When the (110) surface of Ba2YNbO6 (space group Fm-3m) (11.9 Å film) is calculated with PW91 (remark: doubtful: it includes the strain energy of another functional's geometry), the surface energy γ is 1.33 J m-2.

When a Ga_Hg center (next to 3 S and 1 Se) in Hg2Zn3S2Se3 (space group Cm, #8) (sublattice concentration 1/6) is calculated with SevenNet-0 (machine-learned potential), the energy of substitution is -1.15 eV.